Relaxed structures from a DFT study of As on Ga's site near the interface of Al2O3 on cation-terminated In0.5Ga0.5As(001)

They can include metastable forms and reference structures, such as a clean host or a free molecule. Learned potentials proposed many of the starting structures, and made any amorphous part.

A periodic cell (Al116As97Ga55H4In56O196, charge +1, net moment 1 μB), relaxed in HSE06:
524
Lattice="11.849 11.7451 0 -11.849 11.7451 0 0.4268 0.5867 31.418" pbc="T T T"
In -5.335 5.649 0.041
In -5.34 17.398 -0.001
Ga -2.775 3.126 0.072
O -3.98 10.572 0.142
O 7.872 10.569 0.116
In -11.33 11.841 0.108
In 0.517 11.832 0.078
Ga -2.77 14.878 0.062
Ga 2.683 3.321 0.248
Ga 2.671 15.064 0.232
In -0.429 6.605 0.275
In -0.441 18.358 0.257
In -5.707 11.79 0.473
In 6.146 11.786 0.452
Ga 2.946 9.146 0.825
Ga 8.971 9.262 0.84
Ga -8.914 9.155 0.87
Ga -2.877 9.26 0.853
As 4.408 4.754 1.516
As 4.399 16.49 1.525
As -1.588 16.453 1.642
As -1.589 4.703 1.65
As -4.191 13.548 1.651
As 7.653 13.538 1.653
As -4.305 7.455 1.774
As 1.562 7.463 1.814
As -10.136 13.42 1.842
As 1.707 13.411 1.823
As -4.309 19.198 1.751
As 1.548 19.202 1.822
As -1.285 10.766 1.875
As 10.557 10.763 1.879
As -7.407 10.623 2.031
As 4.442 10.615 2.002
In 0.06 3.222 3.113
In -5.902 15.015 3.068
In 0.061 14.964 3.101
In 5.945 15.01 3.073
Ga 3.119 6.087 3.194
Ga -2.807 12.108 3.223
Ga 9.037 12.105 3.227
Ga -2.942 17.813 3.247
Ga 3.115 17.828 3.199
Ga -2.936 6.066 3.259
In -5.828 8.963 3.298
In 6.019 8.961 3.281
In 0.108 9.111 3.305
In 0.1 20.855 3.312
Ga -8.82 12.095 3.417
Ga 3.03 12.088 3.396
As 1.704 4.631 4.631
As -4.192 10.539 4.633
As 7.652 10.532 4.629
As 1.699 16.369 4.631
As -1.517 1.841 4.712
As -4.307 4.618 4.697
As -7.494 7.596 4.74
As -1.518 7.575 4.679
As 4.359 7.598 4.734
As 4.487 13.545 4.716
As -7.36 13.558 4.722
As -1.516 13.591 4.707
As -4.308 16.368 4.693
As -1.531 19.321 4.678
As -10.151 10.541 4.797
As 1.705 10.539 4.79
In 0.127 6.128 6.118
Ga -2.862 9.075 6.139
Ga 8.98 9.076 6.144
In -5.79 12.001 6.13
In 6.06 11.994 6.128
In 0.063 12.058 6.147
In 0.118 17.872 6.11
In 0.061 0.315 6.158
Ga -2.9 3.226 6.198
Ga 3.059 3.226 6.169
In -5.844 6.138 6.163
In 6.002 6.138 6.162
Ga -8.8 9.085 6.243
Ga 3.053 9.083 6.239
Ga -2.903 14.974 6.192
Ga 3.059 14.962 6.162
As 1.687 1.756 7.633
As -1.489 4.693 7.624
As 4.411 4.688 7.645
As -4.241 7.626 7.619
As 7.602 7.624 7.621
As -7.404 10.575 7.643
As -1.512 10.556 7.609
As 4.452 10.566 7.643
As 10.333 10.557 7.616
As 1.688 13.492 7.625
As -1.499 16.443 7.62
As 4.412 16.426 7.636
As 1.665 19.341 7.648
As 1.674 7.599 7.655
As -4.239 13.473 7.651
As 7.612 13.466 7.65
In 0.087 3.212 9.11
Ga 3.059 6.146 9.112
Ga -2.849 6.169 9.081
In -5.827 9.093 9.105
In 0.066 9.091 9.088
In 6.019 9.083 9.114
Ga -8.797 12.035 9.103
Ga -2.865 12.003 9.102
Ga 3.057 12.027 9.093
Ga 8.985 12.007 9.114
In -5.835 14.965 9.1
In 0.082 14.955 9.088
In 6.014 14.959 9.093
Ga -2.859 17.914 9.085
Ga 3.055 17.886 9.095
In 0.063 20.831 9.09
As -4.218 4.699 10.542
As 1.67 4.71 10.575
As -1.498 7.617 10.588
As 4.444 7.587 10.586
As -4.233 10.55 10.585
As 7.624 10.536 10.585
As -10.196 10.564 10.553
As 1.667 10.559 10.55
As -7.431 13.509 10.575
As -1.492 13.467 10.566
As 4.415 13.503 10.567
As 10.359 13.469 10.591
As 1.67 16.442 10.551
As -4.226 16.45 10.556
As 4.436 19.338 10.556
As -1.504 19.358 10.588
Ga -2.85 3.244 12.011
Ga 3.042 3.248 12.013
In -5.78 6.168 12.043
Ga -2.886 9.063 12.048
Ga 3.017 9.051 11.974
In -5.796 12.073 12.033
In 6.054 12.062 12.009
Ga -2.855 14.968 11.995
Ga 3.035 14.988 12
Ga 3.019 20.8 11.956
In 0.113 6.177 12.085
In 6.08 6.17 12.091
Ga 8.97 9.059 12.063
In 0.097 12.015 12.066
In 11.93 11.997 12.1
In 0.109 17.897 12.06
As -7.451 10.528 13.351
As 4.405 10.53 13.354
As 1.656 1.833 13.488
As -1.491 4.689 13.53
As 4.445 4.682 13.5
As -1.522 10.514 13.506
As -4.222 13.583 13.508
As 1.657 13.578 13.497
As 7.624 13.565 13.486
As -1.476 16.384 13.499
As 4.444 16.429 13.461
As 1.685 19.394 13.523
As -4.21 7.605 13.589
As 1.699 7.658 13.577
As 10.317 10.487 13.562
As -4.157 19.337 13.624
Ga -8.774 12.027 14.754
Ga 3.065 12.016 14.758
In -5.878 9.165 14.895
In 5.982 9.15 14.872
Ga -2.865 12.053 14.899
Ga 8.977 12.075 14.921
Ga 3.096 17.899 14.905
Ga 3.1 6.135 14.968
In -5.857 14.991 15.039
In 5.977 14.97 14.983
In 0.09 3.276 15.061
Ga -2.824 6.1 15.07
In -0.034 9.008 15.054
In 0.05 14.975 15.086
Ga -2.722 17.803 15.084
In -0.039 20.662 15.077
As -10.294 10.727 16.182
As 1.599 10.711 16.227
As -4.398 10.773 16.315
As 7.312 10.879 16.344
As -7.323 13.231 16.322
As 4.522 13.236 16.311
As 4.566 7.612 16.444
As 1.844 16.405 16.423
As 4.453 19.376 16.412
As 1.779 4.722 16.486
As -1.498 13.37 16.504
As 10.355 13.431 16.464
As 7.623 16.325 16.522
As -4.164 16.352 16.563
As -1.445 7.459 16.681
As -1.191 18.909 16.691
Ga 2.922 9.086 17.43
As 8.876 9.268 17.362
Ga 2.85 20.897 17.447
Ga -3.089 9.115 17.498
Ga -8.784 14.643 17.611
Ga 3.068 14.613 17.625
In -5.466 6.479 17.774
In -5.277 18.348 17.849
In 0.353 0.532 17.945
In 0.385 12.243 18.003
Ga -2.981 14.597 18.045
Ga 8.851 14.62 17.989
O 1.545 8.034 18.162
O 1.465 19.879 18.248
In 0.525 6.211 18.297
In -5.751 12.157 18.272
In 6.035 12.24 18.312
O -4.463 8.16 18.392
O 9.652 10.428 18.376
O 7.659 8.456 18.504
In 1.098 17.835 18.457
O 1.611 2.124 18.555
O 1.633 13.828 18.605
O -4.006 13.255 18.947
O 7.834 13.266 18.907
O -7.524 15.078 18.927
O 4.278 15.115 18.964
H -2.253 3.735 19.05
O 2.86 10.04 19.111
O -9.044 10.12 19.131
O -3.09 10.163 19.121
H -2.209 15.449 19.089
O 3.315 6.017 19.505
O 3.196 17.781 19.545
Al 1.386 9.016 19.596
O -7.455 12.472 19.615
O 4.347 12.472 19.623
O 0.686 4.608 19.735
Al 4.546 4.85 19.739
O -6.107 10.253 19.674
O -5.817 17.607 19.742
Al 1.352 20.882 19.677
Al -4.616 9.297 19.757
O 5.779 10.293 19.776
O 0.787 16.27 19.841
Al 4.488 16.622 19.807
O 5.937 17.652 19.761
O -0.306 9.361 19.861
O -0.213 11.792 19.937
O -0.067 23.433 19.894
Al 1.173 2.958 20.041
Al 7.229 9.325 20.043
Al 10.228 10.642 20.04
Al -1.648 10.636 20.133
Al 1.181 14.602 20.121
Al -7.763 10.827 20.168
Al 4.072 10.809 20.183
O -0.368 21.052 20.194
O -0.049 6.956 20.453
Al -7.448 14.022 20.577
Al 4.388 14.026 20.599
O 0.209 18.61 20.564
Al 8.04 13.262 20.713
O -0.337 2.457 20.82
Al -3.83 13.221 20.765
O 8.812 9.701 20.855
O -5.557 13.975 20.922
O 6.29 14.018 20.874
O -0.379 14.247 20.874
Al 3.034 6.784 20.999
O 2.28 8.331 20.954
O 9.624 12.232 21.006
O 2.309 20.154 20.988
O 2.608 2.928 21.074
O -2.275 12.225 21.131
O 2.622 14.628 21.144
Al 3.035 18.593 21.068
Al 0.432 5.492 21.219
O -4.648 8.205 21.192
Al -5.667 6.726 21.348
O 7.005 8.074 21.264
Al -0.81 8.337 21.336
O -7.102 15.805 21.345
Al 0.512 17.115 21.339
Al 6.085 6.594 21.378
O -2.239 9.513 21.395
O 4.722 15.804 21.379
Al 11.514 12.519 21.531
O -3.273 14.837 21.536
O 8.615 14.836 21.496
Al -0.525 19.879 21.478
Al -0.433 12.578 21.644
O 3.211 10.637 21.813
O -8.578 10.652 21.835
Al -1.503 3.239 21.95
O -4.499 11.937 21.937
O 7.388 12.016 21.903
Al -5.099 15.416 21.946
Al 6.772 15.446 21.907
O 2.075 5.627 21.98
O 4.47 6.848 22
Al -1.558 15.038 21.989
O 4.536 18.658 21.975
O 2.165 17.388 22.076
O -0.886 4.88 22.224
O 4.346 12.946 22.182
O -7.525 12.989 22.186
O -0.945 16.695 22.262
O 6.946 17.194 22.327
Al 3.071 4.081 22.421
Al 8.401 8.559 22.372
O -10.573 12.642 22.402
O 1.25 12.665 22.396
O -4.942 17.156 22.386
O -1.934 19.277 22.363
O -1.924 7.375 22.462
Al -3.329 8.534 22.484
O 0.362 9.04 22.533
Al 2.178 9.254 22.475
Al 3.106 15.803 22.477
Al 2.269 21.034 22.535
Al -5.852 12.839 22.633
Al 6.017 12.864 22.62
Al 9.007 11.519 22.709
O 0.461 20.675 22.706
O 10.907 11.281 22.802
Al -2.858 11.486 22.815
Al -8.933 12.133 22.841
Al 2.889 12.128 22.82
O -0.971 11.425 23.021
O -0.808 2.307 23.282
O -0.84 14.07 23.284
O 6.592 14.449 23.348
O -5.316 14.43 23.391
Al -1.546 6.014 23.482
O 8.639 9.944 23.511
Al -1.63 17.884 23.511
O 1.628 3.728 23.613
O 2.908 8.101 23.628
O 1.588 15.495 23.597
O 4.168 4.727 23.706
O -3.276 9.946 23.652
O 4.188 16.474 23.731
O 2.987 19.875 23.667
Al 1.044 2.05 23.788
Al 3.829 6.55 23.821
O -4.218 7.675 23.827
Al -0.022 10.216 23.816
Al 1.034 13.805 23.795
Al 3.819 18.281 23.826
O -4.165 19.443 23.803
Al 0.026 21.988 23.825
O 8.928 12.852 23.934
Al -4.547 5.978 24.032
O -2.991 12.885 23.971
O 1.811 10.332 24.065
Al -4.661 17.783 24.073
O 1.866 22.11 24.089
O -2.878 5.164 24.229
O -2.93 16.981 24.247
O -0.08 6.342 24.439
O -5.666 12.19 24.396
O 6.239 12.212 24.362
O -9.03 13.026 24.381
O 2.815 13.057 24.353
O -0.09 18.143 24.391
O 5.364 6.869 24.643
Al -4.495 13.494 24.619
Al 7.425 13.501 24.558
Al 1.209 5.102 24.718
Al 1.171 16.868 24.71
O 5.307 18.537 24.733
Al -1.535 13.431 24.934
Al 10.334 13.455 24.949
Al 8.262 8.971 25.01
Al -3.644 8.931 25.089
Al 2.428 8.979 25.083
Al 2.46 20.74 25.121
O 0.259 1.403 25.229
O 2.648 5.954 25.23
O -0.803 9.55 25.239
O 0.25 13.2 25.243
Al -6.797 16.268 25.224
O -5.063 16.517 25.243
O 6.831 16.533 25.249
O 2.623 17.694 25.227
O -0.79 21.358 25.234
O 6.422 9.58 25.337
Al 5.077 16.406 25.265
O -5.466 9.535 25.393
O -2.29 19.326 25.47
O -2.351 7.559 25.552
Al -3.283 4.155 25.724
Al -0.422 7.761 25.699
Al -3.315 15.904 25.7
Al -0.393 19.548 25.685
O -1.562 3.387 25.81
Al 5.451 8.197 25.837
O -1.605 15.121 25.789
Al -6.419 8.146 25.888
Al -5.738 11.211 25.882
Al 6.128 11.248 25.854
Al -8.136 13.164 25.905
Al 3.717 13.227 25.881
O 7.914 14.255 26.004
O -7.191 14.705 25.985
O 4.648 14.786 25.98
O -3.99 14.271 26.052
O 1.277 8.31 26.201
O 3.771 8.756 26.179
O 1.28 20.086 26.209
O 3.769 20.487 26.244
O 1.075 4.303 26.305
O -2.082 12.252 26.307
O 9.779 12.269 26.308
O 1.032 16.068 26.293
O 4.62 11.835 26.52
O 8.643 9.709 26.622
O -7.248 11.776 26.567
O -3.234 9.701 26.68
Al -1.541 10.506 26.696
Al 10.325 10.533 26.701
Al 0.769 1.052 26.846
O 4.549 5.331 26.842
Al 0.763 12.793 26.84
O 4.527 17.124 26.901
Al 2.649 5.105 27.008
O 6.599 7.477 27.022
Al 2.621 16.855 27
O -0.679 18.337 27.023
Al -2.441 18.42 26.994
Al -0.382 3.681 27.112
O -0.686 6.567 27.055
Al -2.45 6.662 27.063
O -5.271 7.475 27.097
O 0.273 11.175 27.054
O -9.43 13.224 27.139
O 2.417 13.232 27.115
Al -0.418 15.409 27.091
O 0.282 22.93 27.08
O -4.874 12.062 27.221
O 6.987 12.069 27.213
O -3.128 16.83 27.227
O -3.132 5.068 27.26
Al -3.371 13.057 27.397
Al 8.483 13.065 27.394
Al 2.638 8.089 27.568
Al 2.636 19.839 27.617
Al -6.976 15.402 27.742
Al 4.847 15.429 27.746
O -0.269 2.072 27.878
O -0.274 13.814 27.873
O 1.95 6.454 27.966
Al -4.2 8.85 28.031
Al 7.656 8.861 27.969
O 1.933 18.205 27.965
Al 5.621 6.339 28.069
Al 5.593 18.099 28.146
O 3.129 3.814 28.203
O -1.002 9.46 28.205
O 3.095 15.56 28.191
O -1.001 21.215 28.198
Al 5.442 12.137 28.347
Al 0.294 6.218 28.449
O 4.199 7.546 28.365
O -5.773 9.716 28.442
O 6.073 9.701 28.37
Al -6.409 12.11 28.374
Al 0.272 17.958 28.43
O -2.96 19.245 28.396
O 4.177 19.306 28.448
O -2.966 7.481 28.467
O -6.917 13.84 28.49
O 4.921 13.858 28.478
O -3.113 14.459 28.516
O 8.659 14.451 28.521
O -5.587 16.383 28.453
O 6.233 16.397 28.492
Al 0.407 10.397 28.597
Al 0.407 22.142 28.618
O -0.058 4.505 28.697
O 2.004 9.521 28.657
Al -3.845 16.01 28.703
Al 7.971 16.01 28.73
O -0.085 16.247 28.676
O 1.997 21.267 28.696
Al -8.746 13.701 28.773
Al 3.093 13.701 28.751
O -2.587 12.106 28.869
O 9.282 12.112 28.862
O 3.739 11.904 29.12
O -8.115 11.905 29.159
Al -1.192 13.105 29.253
Al 10.687 13.089 29.266
Al -6.627 8.577 29.441
Al 5.227 8.562 29.378
O 8.457 9.537 29.448
Al -1.851 20.232 29.425
Al -1.838 8.488 29.454
O -3.38 9.533 29.493
O 6.217 7.119 29.703
O -0.372 7.206 29.676
Al 3.064 10.47 29.734
O -0.033 11.742 29.72
O -0.399 18.942 29.658
O -0.023 23.481 29.745
O -5.641 7.132 29.763
Al -8.795 10.476 29.777
Al -3.754 11.18 29.799
Al 8.1 11.183 29.774
O -5.316 12.03 29.85
O 6.53 12.021 29.826
O 1.731 2.128 29.922
O 1.73 13.87 29.909
Al 0.657 3.537 30.037
Al 0.651 15.279 30.012
O -3.545 4.773 30.449
O -3.535 16.523 30.426
O 4.217 9.37 30.544
O -0.949 14.42 30.548
O -0.95 2.674 30.55
O -7.639 9.389 30.597
H -7.709 14.992 30.688
H 4.14 15.011 30.673
O 1.507 4.643 31.083
O 1.497 16.387 31.062
O -1.407 8.787 31.183
O 2.182 10.766 31.222
O -1.419 20.539 31.155
O -9.678 10.77 31.262
